Simulation summary

parallel-stacked bilayer WS2 in AbA BcB registry, sites lettered from the bottom, anions in capitals, in an applied vertical field D/ε0, positive upward, atoms held fixed, steps are vacuum above minus below, without the applied field's own drop by HSE06 on r²SCAN+rVV10 geometries (remark: not checked against measurements) => ΔV at D/ε_0 = -2 V/nm -2062.7 mV, ΔV at D/ε_0 = 0 V/nm -47.6 mV, ΔV at D/ε_0 = 2 V/nm 1967.1 mV
adsorbed Ir monomer on Co(0001) stretched biaxially by 3% by RPBE (remark: the same calculation in r2SCAN+rVV10 missed its lab check on metal adatoms) => adsorption energy relative to the free atom (negative = bound) -5.106 eV